Calculated properties

According to HSE06 on r²SCAN geometries, an In atom (bonded to 5 O; 3.34 Å from the defect) at interstitial H (charge -1; as H on metal; nearest metals In at 1.9 Å, In at 2.3 Å, Ga at 3.2 Å, In at 3.2 Å and In at 3.3 Å) in amorphous InGaZnO4 with a low mass density of 5.53 g cm⁻³ (remark: such values missed their lab check, which had only other elements; a learned potential made the glass; usually not the lowest form at this charge) has a nuclear quadrupole interaction constant C_Q(¹¹⁵In) of 285 MHz.